DFT results

PbSnS₂(101̄0) surface (space group No. 164), d_slab = 11.9 Å by r2SCAN (remark: doubtful: the cells may differ in a second way, such as a distortion that only some of them made, so their differences needn't come from the stated change) -> specific surface energy 0.2 J/m²
ε-FeSi-type nickel monosilicide, Ti-on-Si substitution (Ti_Si), on 1 of 16 sublattice sites by HSE06 (remark: doubtful: it includes the strain energy of another functional's geometry) -> substitutional energy -0.8 eV
PbB₂Se₄(1 0 0) surface (space group No. 97), d_slab = 7.4 Å by PBEsol -> conduction band minimum below the vacuum level 3.9 eV
alpha-silver gallate (space group No. 166), Ru-on-Ga substitution (Ru_Ga), on 1 of 7 sublattice sites by HSE06 (remark: doubtful) -> computed widest band gap in the vicinity of the Fermi level 1.469 eV [expt.: undoped AgGaO2 (α, delafossite, R-3m): band gap 2.38 eV]